Calculated properties

Within r2SCAN meta-GGA, CaHgIn10 (P6/mmm) is found to have an electronic density of states near the Fermi level (within about 0.4 eV) of 0.456 states/eV per atom.
Mn2AuNiSb2 (P-62m) was studied in DFT (PBE), where its electronic density of states near the Fermi level (within about 0.4 eV) equals 0.687 states/eV per atom, its DOS spin polarization near EF equals -25.94 % and its highest spin moment of any atom equals 3.747 μB.
Within DFT-LDA, Ga4B2N3P3 (P3m1) is found to have an electronic density of states near the Fermi level (within about 0.4 eV) of 0.148 states/eV per atom.
Within DFT (PBE), Ge2BiIn3S8 (C222) is found to have an electronic density of states near the Fermi level (within about 0.4 eV) of 0.129 states/eV per atom.
YBCO-124 (Ba2YCu4O8) was studied in DFT (PBE), where its electronic density of states near the Fermi level (within about 0.4 eV) equals 0.253 states/eV per atom.
Within DFT (PBE), HfNb3O8 (Immm) (-2% biaxial strain parallel to (001)) is found to have an electronic density of states near the Fermi level (within about 0.4 eV) of 0.489 states/eV per atom, a total energy per atom referenced to zero strain of 16.37 meV atom⁻¹ and an average in-plane stress (tensile positive) of -11.19 GPa.
Within LAK, Mn2PtPd3Ni6 (Pmm2) is found to have an electronic density of states near the Fermi level (within about 0.4 eV) of 0.684 states/eV per atom, a DOS spin polarization near EF of -63.67 % and a highest spin moment of any atom of 3.982 μB.
Within DFT (PBE), LaFe4P12 (Im-3) (remark: doubtful) is found to have an electronic density of states near the Fermi level (within about 0.4 eV) of 0.284 states/eV per atom.
NbSiC2 (P-4m2) (ordered Pm structure with 67% unlike-atom pairs) was studied in DFT (PBE) (remark: doubtful), where its electronic density of states near the Fermi level (within about 0.4 eV) equals 0.587 states/eV per atom.
Hf4Zr2C3N3 (Cm) (-2.4% biaxial strain parallel to (010)) was studied in DFT (PBE), where its electronic density of states near the Fermi level (within about 0.4 eV) equals 0.228 states/eV per atom, its total energy per atom referenced to zero strain equals 24.58 meV atom⁻¹ and its average in-plane stress (tensile positive) equals -13.78 GPa.
Within GFN1-xTB (tight binding), NbWMo2S8 (P3m1) (+0.75% biaxial strain parallel to (0001)) (remark: doubtful: the average over energy may be far from the value at the Fermi level itself, and can even change the other way) is found to have an electronic density of states near the Fermi level (within about 0.4 eV) of 0.238 states/eV per atom.
Within PBE+rVV10L, rocksalt indium mononitride (initial space group Cmcm) is found to have an electronic density of states near the Fermi level (within about 0.4 eV) of 0.037 states/eV per atom.
NbMo7N8 (P3m1) (-1% axial strain in the [0001] direction) was studied in DFT (PBE), where its electronic density of states near the Fermi level (within about 0.4 eV) equals 0.435 states/eV per atom, its total energy per atom referenced to zero strain equals 1.964 meV atom⁻¹ and its axial stress under uniaxial loading (tensile positive) equals -5.975 GPa.
B2NSb (P3m1) was studied in DFT-LDA, where its electronic density of states near the Fermi level (within about 0.4 eV) equals 0.222 states/eV per atom.
HfZr7N8 (C2/m) (-1.5% biaxial strain parallel to (001)) was studied in DFT (PBEsol), where its electronic density of states near the Fermi level (within about 0.4 eV) equals 0.309 states/eV per atom, its total energy per atom referenced to zero strain equals 7.829 meV atom⁻¹ and its average in-plane stress (tensile positive) equals -7.349 GPa.
Pb2Si6C7Ge (P3m1) was studied in rev-vdW-DF2, where its electronic density of states near the Fermi level (within about 0.4 eV) equals 0.134 states/eV per atom.